Computed values

crystal & space group & functional & ΔE_f [eV per atom] \\
\hline
Al₂CdSeTe₃ & P1 & PET-OMat-S+D3(BJ) (machine-learned potential) & -0.48 \\